Calculated properties

DFT-PBEsol predicts that Zr3PdPtNiAl3 (P-6) has a softest optical mode frequency at q = 0 (negative if unstable) of 118.2 1/cm.
SCAN gives Sc2AsSe (C2/m) a theoretical energy band gap of 0.00 eV.